RuRh2Co2Al5 (space group Cm), (010) surface, 8.2 Å film
functional: PBEsol
surface energy: 2.46 J/m²

Ge14Sb2Se19 (space group P1, No. 1), intermediate pair configuration
functional: HISS
density of states within about 0.4 eV of the Fermi level: 0.303 states/eV per atom

ordered Cs0.8K0.2Au (space group P4/mmm, No. 123)
functional: r²SCAN
mean electron mass: 0.29 electron masses

PdSnSe4 (space group P2/m, No. 10)
functional: HSE06+D3(BJ)
remark: doubtful: it includes the strain energy of another functional's geometry
energy of formation: -0.37 eV per atom